Calculated properties

1. CaPd4Ge2 (P42/mnm), (001) surface, 3.9 Å film: DFT (PBEsol) D(E) averaged from about 0.2 eV below to about 0.2 eV above E<sub>F</sub> 0.611 states/eV per atom
2. monoclinic BaCaLaNbO<sub>6</sub> (Cm): DFT-LDA (remark: doubtful: it includes the strain energy of another functional's geometry) mixing enthalpy with respect to C2/m Ba<sub>2</sub>LaNbO<sub>6</sub> and C2/m Ca<sub>2</sub>LaNbO<sub>6</sub> 13.30 meV atom⁻¹
3. (11-20) trigonal MgZn<sub>2</sub>SSe<sub>2</sub> surface (P3m1), t<sub>film</sub> = 4.0 Å: DFT (r2SCAN) EA 3.1 eV
4. Sr2PdZn3Ga4 (C222), In substituting for Zn (5-fold site), 1 in 9: DFT (r2SCAN) substitution energy E<sub>sub</sub> 0.0 eV
5. tetragonal CrCo<sub>4</sub>Ga<sub>3</sub> (P4/mmm), neutral V<sub>Co</sub> (8-fold site), 32 atoms per supercell, pure elements as reference: r²SCAN+rVV10 (remark: doubtful) defect formation enthalpy ΔH<sub>f</sub> 0.3 eV
6. tetragonal W<sub>2</sub>B (I4/mcm), Al<sub>W</sub>, 1 of 16 replaced: hybrid DFT (HSE06) substitution energy E<sub>sub</sub> 0.3 eV
7. monoclinic Ca<sub>2</sub>MgCoRh (C2/c): optB88-vdW (remark: doubtful: it includes the strain energy of another functional's geometry) heat of formation -0.2 eV per atom
8. tetragonal BaPb<sub>3</sub>Se<sub>3</sub>S (I4/mmm): DFT (r2SCAN) mean atomic volume 31 Å³/atom
9. Ta<sub>2</sub>NbP, (010)-oriented slab, with a thickness of about 14 Å, orientation given in the ordered crystal's own axes: DFT (r2SCAN) E<sub>vac</sub> − E<sub>F</sub> 4.4 eV
10. orthorhombic Ba<sub>2</sub>Sr<sub>2</sub>SeTe<sub>3</sub> (Cmmm): DFT (PBEsol) polycrystalline transverse sound velocity 2.024 km s⁻¹, θ<sub>D</sub> from elastic constants 200.1 K
11. orthorhombic LiVF<sub>4</sub> (Cmmm): rMS-RPBEl net spin moment 0.3 μ_B/atom
12. (010) orthorhombic Sr<sub>3</sub>Mg<sub>2</sub>Au<sub>3</sub>Sn surface (Amm2), t<sub>film</sub> = 13.5 Å: r²SCAN+D3(BJ)+SOC E<sub>vac</sub> − E<sub>F</sub> 2.8 eV
13. (010) orthorhombic Cs<sub>2</sub>PdS<sub>2</sub> surface (Cmc2<sub>1</sub>), t<sub>film</sub> = 12.5 Å: DFT (r2SCAN) surface energy 0.5 J/m²
14. trigonal W<sub>2</sub>V<sub>2</sub>S<sub>7</sub>Se (P3m1), Cl<sub>S</sub> (site 6 of 7), 1 of 21 replaced: HSE06+D3(BJ) (remark: doubtful: it includes the strain energy of another functional's geometry) substitution energy E<sub>sub</sub> -0.1 eV
15. (10-10) hexagonal YPt<sub>2</sub>Sn surface (P6<sub>3</sub>/mmc), t<sub>film</sub> = 7.8 Å: DFT (PBEsol) D(E) averaged from about 0.2 eV below to about 0.2 eV above E<sub>F</sub> 0.699 states/eV per atom
16. cubic MgBe<sub>3</sub>Po<sub>4</sub> (P-43m): hybrid DFT (HSE06) calculated band gap 2.0 eV
17. (010) orthorhombic TiHf<sub>2</sub>NbO<sub>8</sub> surface (Cmmm), t<sub>film</sub> = 10.2 Å: DFT (r2SCAN) surface energy 1.0 J/m²
18. (100) monoclinic Mg<sub>2</sub>HfO<sub>4</sub> surface (C2/m), t<sub>film</sub> = 15.8 Å: DFT-LDA EA 2.7 eV
19. (10-11) rhombohedral Ca<sub>4</sub>Zn<sub>2</sub>Al surface (R-3m), t<sub>film</sub> = 8.7 Å: hybrid DFT (HSE06) (remark: doubtful: it includes the strain energy of another functional's geometry) surface energy 0.5 J/m²
20. orthorhombic Hf<sub>5</sub>Sb<sub>3</sub> (Fmmm), neutral V<sub>Hf</sub> (11-fold site), 32-atom supercell, Hf-rich conditions: rev-vdW-DF2 (remark: doubtful: it includes the strain energy of another functional's geometry) defect formation enthalpy ΔH<sub>f</sub> 2.1 eV
21. Ti2V3Fe (R-3m): SG4 D(E) averaged from about 0.4 eV below to about 0.4 eV above E<sub>F</sub> 1.114 states/eV per atom
22. cubic Laves phase TiCr<sub>2</sub>, Be<sub>Cr</sub>, 1 of 16 replaced: BEEF-vdW (remark: doubtful: it includes the strain energy of another functional's geometry) substitution energy E<sub>sub</sub> 0.6 eV
23. ScAl5N6 (P-4m2), neutral N vacancy (site 2 of 3), 48-atom cell: DD-RSH-CAM (remark: doubtful) net spin magnetic moment per cell 0.500 Bohr magnetons, maximum spin magnetic moment on a single atom 0.033 Bohr magnetons
24. (001) orthorhombic La<sub>2</sub>Sb surface (Pnma), t<sub>film</sub> = 21.0 Å: HSE12 (remark: doubtful: it includes the strain energy of another functional's geometry) surface energy 0.8 J/m²